According to DD-PBE0 on HSE06 geometries, a substitutional antimony impurity at the gallium site in wurtzite GaN [#186] (charge +1, spin 1/2, about C3v symmetry, nucleus: Ga with 4 N at 1.92 to 1.97 Å, 3.88 Å from the atom with the most spin, mean of 6 alike) (remark: the isotropic part lacks core polarization) has a gallium-69 contact hyperfine constant of -5.25 MHz and a ⁶⁹Ga anisotropic hyperfine parameter b (A∥ = a + 2b) of 0.46 MHz.